Computed values

formula	symmetry	case	functional	result
WInO<sub>4</sub>	Cmmm	under uniaxial strain of -2% in the [010] direction	AM05	density of states within about 0.2 eV of the Fermi level 0.223 states/eV per atom
Hf<sub>2</sub>Mn<sub>3</sub>Ir	R-3m	collinear up-up-down state	MS-B86bl	net magnetic moment 0.3 μB per atom
C30H15IN9	P1	at 1 GPa	rVV10	largest spin moment on one atom 0.012 μB
Nb<sub>4</sub>Re	I4/m	-	DFT (r2SCAN)	density 10.78 g/cm³; mean distance to the nearest neighbour 2.776 Å; lattice constant a 7.304 Å; lattice constant c 3.223 Å; mean distance from the Nb site to its 14 nearest neighbours 3.007 Å